DFT results

ethanoic acid adsorbed on the clean (110) face of GaSb, molecular adsorption, coverage 0.63 nm⁻² by r²SCAN+rVV10 -> min. d(O–Ga), adsorbate O to surface Ga 2.07 Å, maximum change in C–O bond length upon adsorption -0.043 Å, maximum change in O–H bond length upon adsorption 0.023 Å, largest change in C-C bond length on adsorption -0.012 Å